First-principles data

## regular In-O bond near the a-Al2O3/a-InGaZnO4 interface, 3.3 Å into the amorphous InGaZnO4 from interface 2, total charge 0, reaction: In-O + H2 → In-H + H-O
r²SCAN+rVV10 results
remark: one path at one site in one model; may include a change elsewhere in the stack; not checked against measurements
initial-state energy on the reaction path, measured from the bare neutral site and isolated H2: 0.13 eV
E_TS − E(site⁰) − E(H2, gas): 1.13 eV

## gaseous CdMe2, name: dimethylcadmium
ωB97M-V without VV10//ωB97X-D3(BJ) results
remark: not checked against measurements
mean static electronic polarizability volume α′: 9.00 Å³

## aqueous conversion of [Zn(C3H5O3)(H2O)5]⁺ (octahedral, singlet, ligand bound by 1 carboxyl O, protonated at alcohol O) to [Zn(C3H5O3)(H2O)4]⁺ (octahedral, singlet, ligand bound by 1 alcohol OH and 1 carboxyl O, protonated at coordinated alcohol O), balanced by liquid water; ligand, in any protonation state: L-lactate
PBE0-D3(BJ)/SMD//B3LYP-D4 with no outer waters results
remark: not checked against measurements
change in standard Gibbs free energy at 25 °C: -6.4 kJ mol⁻¹

## InGaZnO4 in the amorphous phase, O atom (bonded to 2 In and 2 Zn; 2.58 Å from the defect) at interstitial H (charge -1; as H on metal; nearest metals Ga at 1.8 Å, In at 2.0 Å, Zn at 2.3 Å, Ga at 2.9 Å and In at 3.2 Å)
LAK on r²SCAN geometries results
remark: such values missed their lab check; a learned potential made the glass; usually not the lowest form at this charge; includes a lasting rearrangement of the glass
¹⁷O QCC (C_Q): 1.02 MHz

## aqueous reaction H2O + [P(O)2(OH)(OP(O)(OH)2)]⁻ → H3PO4 + [P(O)2(OH)2]⁻, 1 mol dm⁻³ in pure water, undissociated forms, no explicit solvent
ωB97M-V/SMD//B3LYP-D4 results
remark: checked against only a few measurements
G(products) − G(reactants) at 25 °C: -0.5 kJ mol⁻¹
ΔE_elec of reaction: 17.1 kJ mol⁻¹

## aqueous-phase displacement of H2O from the [GaCl(H2O)5]²⁺ ion by Cl⁻ to form [GaCl2(H2O)4]⁺
PBE0-D3(BJ)/SMD//B3LYP-D4 with 12 explicit outer waters results
remark: the same calculation in ωB97M-V/SMD missed its lab check; the method's mean absolute error on like measurements is 2.2 log units
log K for binding at 25 °C: -0.3

## tetragonal P42/nmc phase of HfO2 with La (12.5% of cation sites) and Ce (6.25% of cation sites), charge-balanced by vacancies on 3.12% of the O sublattice, fully relaxed, single Hf26La4Ce2O62 SQS
r²SCAN+rVV10 results
remark: not checked against measurements; the tetragonal cell is distorted, and is tetragonal only on average
theoretical band gap (counting any defect levels): 1.75 eV

## aqueous Ge–Ge bond scission in the Ge model cluster GeH2(GeH3)–GeH3 by NH3, direct mechanism with no adduct intermediate, 3 additional explicit waters, etchant concentration 1 mol/L
ωB97M-V/SMD//B3LYP-D4 results
remark: this method missed its lab check; no saddle was found, so a constrained structure stands in for it
ΔG‡(TS2) with respect to the separated reactants for Ge–O bond formation at 25 °C: 141.9 kJ mol⁻¹

## ZnCl2 adsorbed on bare bixbyite-structured In2O3(111), 0.56 intact molecules per nm²
HSE06-D3//r²SCAN+rVV10 results
remark: not checked against measurements
adsorbate binding energy E_b (more negative = stronger binding): -2.38 eV

## gas-phase dissociative electron attachment e⁻ + AsH(OMe) → As(OMe)⁻ + H
B2GP-PLYP-D3(BJ)//ωB97X-D3(BJ) results
remark: not checked against measurements
thermochemical threshold E_th(0 K): 1.96 eV

## ZnO [P6_3mc, no. 186], I_2 stacking fault on (0001)
HSE06 on r²SCAN geometries results
change in electron potential energy across the fault in the direction of the cation face: -0.190 eV

## amorphous In-Ga-Zn oxide (In:Ga:Zn = 2:2:1), O atom (bonded to 2 Ga and 1 Zn; 3.76 Å from the defect) at interstitial H (charge +1; as a hydroxyl; nearest metals Ga at 2.3 Å, Zn at 2.5 Å, Zn at 2.9 Å, In at 3.0 Å and In at 3.1 Å)
r2SCAN meta-GGA results
remark: not checked against measurements; a learned potential made the glass; without the cell's charged background, about 0.2 eV higher per unit of positive charge; with the core hole its sign may differ
O 1s binding energy shift in the initial-state approximation, relative to the O mean in the pristine film: -0.16 eV
initial-state O 1s core-level binding energy shift relative to the same atom in the defect-free structure: -0.02 eV

## O vacancy near the HfO2/SiO2/Si0.75Ge0.25(001) interface (Si0.75Ge0.25 strained to Si), 0.3 Å into the Si0.75Ge0.25 from interface 1, the upper (001) face of Si0.75Ge0.25 against SiO2, total charge 0, reaction: among the atoms of Si-Si + HCl, a step that breaks Si-Si and O-H and forms Si-H and Si-H
r²SCAN+rVV10 results
remark: one path at one site in one model; a more direct path may be much lower; not checked against measurements
barrier for the forward reaction: 1.83 eV

## 4H-SiC, point defect Ir_{Si}, at a hexagonal (h) Si lattice site, total spin moment 1 μB in the 0 charge state and 2 μB in the -1 charge state
r2SCAN meta-GGA results
remark: such values missed their lab check
emission bandwidth at 0 K for hole capture by a center of charge -1: 0.35 eV

## the aqueous conversion of [Ru(C2H4NO2)(H2O)4]²⁺ (octahedral, doublet, ligand bound by 1 amine N and 1 carboxyl O) to [Ru(C2H5NO2)(OH)(H2O)4]²⁺ (octahedral, doublet, ligand bound by 1 carboxyl O, protonated at amine N), balanced by liquid water; ligand, in any protonation state: glycinate
LC-ωPBE-D3(BJ)/SMD//B3LYP-D4 with no outer waters results
remark: not checked against measurements
change in standard Gibbs free energy at 25 °C: 31.7 kJ mol⁻¹

## gaseous NiPr2, name: diisopropylaminyl radical
binary-encounter-Bethe (BEB) theory on Hartree-Fock orbitals with an ωB97M-V threshold results
remark: not checked against measurements
Maxwellian electron-impact ionization rate coefficient at T_e = 2 eV: 2.7e-16 m³/s
Maxwellian electron-impact ionization rate coefficient at T_e = 3 eV: 2.4e-15 m³/s
Maxwellian electron-impact ionization rate coefficient at T_e = 5 eV: 1.8e-14 m³/s
Maxwellian electron-impact ionization rate coefficient at T_e = 10 eV: 1.1e-13 m³/s